Simulation summary

compound & space group & case & method & remark & result \\
\hline
amorphous In$_2$O$_3$ & - & O atom (bonded to 4 In; 2.70 Å from the defect) at interstitial H (charge +1; as a hydroxyl; nearest metals In at 2.6 Å, In at 2.6 Å, In at 2.6 Å, In at 2.7 Å and In at 2.8 Å) & LAK on r²SCAN geometries & such values missed their lab check; a learned potential made the glass & quadrupole coupling C_Q of ¹⁷O 1.60 MHz \\
Al-precovered Rh(211) (5.6 Al per nm²) with adsorbed RhCl(PF₃)₂ & - & 1.78 nm² cell & r²SCAN+rVV10//rev-vdW-DF2 & the same calculation in rev-vdW-DF2 missed its lab check on clean surfaces; an adsorbed state may be short-lived; it may split as it lands; a bond is so stretched that an adsorbate may be little more than its pieces; the clean surface was searched harder than the layer; the slab's lower magnetic state isn't used & change in adsorption energy from the clean surface (positive if weaker) 0.53 eV \\
non-crystalline Ga-Zn oxide of metal composition Ga:Zn = 2:1 & - & O atom (bonded to 3 Ga and 1 Zn; 2.70 Å from the defect) at an O vacancy (charge 0; the missing O was bonded to 3 Ga; nearest metals Ga at 1.5 Å, Ga at 1.9 Å, Ga at 2.2 Å, Ga at 3.1 Å and Zn at 3.4 Å) & LAK on r²SCAN geometries & such values missed their lab check; a learned potential made the glass; includes a lasting rearrangement of the glass & quadrupole coupling C_Q of ¹⁷O 2.15 MHz \\
amorphous mixed oxide of indium, gallium and zinc in the atomic proportions 2:1:1 & - & O atom (bonded to 3 In and 1 Zn; 3.66 Å from the defect) at an O vacancy with one H 2.1 Å away (charge -1; as H on metal; the missing O was bonded to 2 In and 1 Ga; the metals nearest to the vacant site are Ga at 1.5 Å, In at 1.7 Å, In at 2.3 Å, Ga at 3.8 Å and In at 3.9 Å) & LAK on r²SCAN geometries & such values missed their lab check; a learned potential made the glass; metals trap two of the electrons, and in HSE06 such forms are almost never as stable as charge +1; the sign means little, as η is near 1 & quadrupole coupling C_Q of ¹⁷O -2.88 MHz \\
alpha-Al2O3 & R-3c & interstitial Fe, net spin 2 μB at charge +4 and 1 μB at charge +3 & HSE & an unsure charge correction; such values missed their lab check & relaxation energy (charge +4, from the geometry of charge +3) 0.98 eV; Huang Rhys factor (charge +4, from the geometry of charge +3) 12; effective phonon energy (charge +4, along the +4/+3 configuration coordinate) 72 meV; relaxation energy (charge +3, from the geometry of charge +4) 1.01 eV; Huang Rhys factor (charge +3, from the geometry of charge +4) 12; effective phonon energy (charge +3, along the +4/+3 configuration coordinate) 74 meV \\
one Pt adatom at the triangular-microfaceted B step of the Mg(0001) surface & - & - & transition-state theory on PBEsol with r²SCAN+rVV10's prefactor & the same calculation in r2SCAN+rVV10 missed its lab check on barriers; the adatom is metastable, as it's lower once it enters or rearranges the surface; the prefactor is assumed, and may be tenfold off & rate per path of hopping on the terrace (25 °C) 9.9e+07 s⁻¹; rate per path of hopping on the terrace (100 °C) 7.2e+08 s⁻¹; rate per path of hopping on the terrace (250 °C) 6.9e+09 s⁻¹; rate per path of hopping on the terrace (400 °C) 2.4e+10 s⁻¹ \\
pristine MgO (100) facet & - & Al atom (bonded to 3 C, and to O of the surface) of intact adsorbed AlEt3, coverage 0.71 per nm² & r²SCAN on r²SCAN+rVV10 geometries & - & Bader charge of Al (ground state) 2.31 e; Bader charge of Al (with the core hole, counting its charge) 2.35 e; adsorbate's gain of Bader electrons with the core hole (which overstates the charge transfer) 0.20 \\
beta-Si3N4 & P63/m & Ge on Si's site next to Si on N's site, charge +2, spin 1/2, on the N site with 3 Si at a mean 1.74 Å, about Cs symmetry, nucleus: N with 3 Si at 1.73 to 1.74 Å, 3.32 Å from the atom with the most spin, mean of 2 alike & r²SCAN on HSE06 geometries & - & quadrupole coupling eQVzz/h of ¹⁴N -2.27 MHz; net spin on the atom (in its Voronoi cell) 0.036 electrons \\
interstitial Ni in amorphous Hf$_2$Si$_2$O$_5$N$_2$ & - & charge 0, mean over cells & HSE06 on r²SCAN geometries & not checked against measurements; a learned potential made the glass & barrier to migrate 10 Å from its lowest site 1.99 eV \\
reaction MoH2Cp2* → MoHCp2* + H* on Si-terminated tetragonal MoSi2(112) precovered with 3.6 N(CH3)2 per nm² & - & 1.65 nm² cell & rev-vdW-DF2 & this method missed its lab check on clean surfaces' barriers & activation barrier from the adsorbed reactant 0.73 eV \\
bcc Fe & Im-3m & Ni on Fe's site & GGA-PBEsol & the same calculation in RPBE missed its lab check & isotropic principal value of the elastic dipole (positive if it expands the crystal) 1.6 eV \\
non-crystalline In-Ga oxide of metal composition In:Ga = 1:5 & - & Ga atom (bonded to 4 O at 1.83 to 1.94 Å), defect-free, quenched sample 5 & r²SCAN & such values missed their lab check; a learned potential made the glass & quadrupole coupling C_Q of ⁷¹Ga 19.6 MHz; field-gradient asymmetry η 0.83 \\